Computed values

r²SCAN predicts that Tb2AgSi3 (#69) has a formation energy per atom of -0.69 eV/atom. r²SCAN predicts that a (001) slab of Ba2SrSc2O6 (#139) has an E_surf of 0.55 J m⁻².